With r²SCAN, we obtain for Cu3Nb(PO4)4 in Pm a Bader partial charge averaged over Cu sites of 1.35 e, a Bader partial charge averaged over Nb sites of 2.91 e, a Bader partial charge averaged over P sites of 3.87 e and a Bader partial charge averaged over O sites of -1.40 e. With r²SCAN+rVV10, we obtain for orthorhombic AgHBr in Fmmm an occupation n_4d per Ag atom of 9.9, an occupied Ag 4d band center relative to the valence band maximum of -2.59 eV, an occupation n_1s per H atom of 1.0, an occupied H 1s band center relative to the valence band maximum of -4.43 eV, an occupation n_4p per Br atom of 5.5 and an occupied Br 4p band center relative to the valence band maximum of -2.27 eV. Calculations on triclinic Ni9Ti10Sb10 in P1 with r²SCAN yield a total magnetic moment per atom of 0.0 Bohr magnetons per atom. With r²SCAN+rVV10, we obtain for trigonal PaRbCsBr6 in P-31c an avg. Bader vol. (Cs) of 41.8 Å³, an avg. Bader vol. (Rb) of 29.3 Å³, an avg. Bader vol. (Pa) of 20.7 Å³ and an avg. Bader vol. (Br) of 43.0 Å³. With r²SCAN, we obtain for Ba2Au4Sn3Ge in P-4m2 a width of the hyperbolic region of 0.00 eV and an avg. Im ε_inter for λ from 800 to 2500 nm of 30. With r²SCAN, we obtain for TiCrFeGa in F-43m a DOS effective mass m_d* of the conduction band of 3.6 mₑ, an effective density of states in the conduction band at room temperature of 1.7e+20 cm⁻³, an energy of the next same-spin conduction band above the lowest conduction band of 0.49 eV, an energy offset to the CBM of the other spin channel of 0.41 eV, a hole effective mass m_p* of 0.52 mₑ and a m_dh* of 0.66 mₑ. With r²SCAN, we obtain for tetragonal SnIrRhSc in I-4m2 an ε_1 at 633 nm of 7.3 and a dielectric loss factor ε″ at 633 nm wavelength of 18. Calculations on HfNi9Ge2 in P4/mmm with r²SCAN yield an orbital-resolved DOS at E_F for Hf 5d (eV⁻¹ per Hf atom) of 0.069, an orbital-resolved DOS at E_F for Ni 3d (eV⁻¹ per Ni atom) of 0.48, an orbital-resolved DOS at E_F for Ge 4s (eV⁻¹ per Ge atom) of 0.022 and an orbital-resolved DOS at E_F for Ge 4p (eV⁻¹ per Ge atom) of 0.12. Calculations on Pd3Au2Bi in Cmmm with r²SCAN yield an optical reflectivity R at 450 nm of 59 %, an optical reflectivity R at 550 nm of 61 %, an optical reflectivity R at 633 nm of 59 % and an optical reflectivity R at 650 nm of 59 %. Calculations on orthorhombic Sn3In2Ca3 in Cmcm with r²SCAN yield an ε_1 at 633 nm of 1.2 and a dielectric loss factor ε″ at 633 nm wavelength of 28. With r²SCAN, we obtain for orthorhombic Sn4Pt4Y3 in Immm a formation energy of -0.9 eV per atom. Calculations on YCo4Si2 in P42/mnm with r²SCAN yield a V_zz at the Y nucleus of 2.36 ×10²¹ V/m², an asymmetry parameter of the electric field gradient at Y of 0.23, a V_zz at the Co nucleus of 2.08 ×10²¹ V/m², an asymmetry parameter of the electric field gradient at Co of 0.27, a magnitude of the Co quadrupole coupling constant of 21.1 MHz and a highest nuclear quadrupole resonance frequency of cobalt of 4.48 MHz. Calculations on Sr2Rh4IrSb3 in P-4m2 with r²SCAN yield a bulk modulus K of 113 GPa. Calculations on rhombohedral RhTlNa2Cl6 in R3 with r²SCAN+rVV10 shifted to the HSE06 gap yield a static refractive index n(0) of 1.95, a high-frequency relative permittivity of 3.79, a refractive index n (λ = 589 nm) of 2.04, a long-wavelength Δn of 0.015, a Δn at 589 nm of 0.023 and an Abbe number V_d of 12. With r²SCAN+rVV10, we obtain for monoclinic C3H5AgOS2 in P21/c an in-plane effective electron mass m*_e,∥ of 1.5 mₑ, a DOS effective mass m_d* of the conduction band of 6.4 mₑ, an effective density of states in the conduction band at room temperature of 4.1e+20 cm⁻³, an energy difference between the first and second conduction bands of 0.00 eV, a hole effective mass m_p* of 3.0 mₑ and an in-plane hole effective mass of 2.0 mₑ. With r²SCAN, we obtain for orthorhombic Ga4AgPtY2 in Amm2 a G-modulus of 61.1 GPa, a Young's modulus of 154 GPa, a negative ratio of transverse to axial strain of 0.26, a crystallographic density D_x of 8.45 g/cm³, a B of 104 GPa and a universal anisotropy index A^U of 0.33. Calculations on cubic CoBiS in P213 with r²SCAN yield a Pugh's ductility index (B/G) of 1.43, a v_l of 4.74 km s⁻¹, a speed of sound (transverse waves) of 2.85 km s⁻¹, a Debye velocity of 3.16 km s⁻¹, a Debye temperature T_D of 361 K and a minimum lattice thermal conductivity κ_min of 0.86 W/(m K). Calculations on K3NpO4(O2) in P21/c with r²SCAN shifted to the HSE06 gap yield a theoretical onset energy in excess of the band gap E_g of 0.12 eV, a threshold energy for direct absorption of 10 per micrometer of 2.62 eV, an absorption coefficient at 589 nm from direct transitions of 0.00 per μm and an ideal PCE at 0.5 μm absorber thickness (direct transitions only) of 6.6 %. With r²SCAN+rVV10, we obtain for triclinic RhPS4 in P-1 a V_zz at the Rh nucleus of -4.00 ×10²¹ V/m², an asymmetry parameter of the electric field gradient at Rh of 0.22, a V_zz at the P nucleus of -3.79 ×10²¹ V/m² and an asymmetry parameter of the electric field gradient at P of 0.34. With r²SCAN+rVV10, we obtain for triclinic C11H9ClN4O4 in P-1 a CBM effective mass of 24.00 mₑ. With r²SCAN, we obtain for hexagonal SnHf6Sb2 in P-62m a bare intraband plasma frequency ħω_p of 1.62 eV, a lowest plasmon energy ħω_pl of 17.53 eV, a localised surface plasmon Q factor (−ε_1/ε_2) for 633 nm light of 0.19, an α_s (opaque sample) of 44 %, a visible light transmittance of a 10 nm film of 22 % and a width of the hyperbolic region of 0.00 eV. With r²SCAN+rVV10, we obtain for monoclinic BN2S2OF7 in P21/m a V/N of 13 Å^3/atom. Calculations on PuBrF2 in Cmcm with r²SCAN+U yield an occupation n_6d per Pu atom of 1.0, an occupied Pu 6d band center relative to the valence band maximum of -5.22 eV, an occupation n_5f per Pu atom of 5.2, an occupied Pu 5f band center relative to the valence band maximum of -1.26 eV, an occupation n_4p per Br atom of 5.3 and an occupied Br 4p band center relative to the valence band maximum of -2.67 eV. Calculations on Sc4HfPd5 in P4/mmm with r²SCAN yield a Bader partial charge averaged over Sc sites of 1.60 e, a Bader partial charge averaged over Hf sites of 1.67 e and a Bader partial charge averaged over Pd sites of -1.61 e.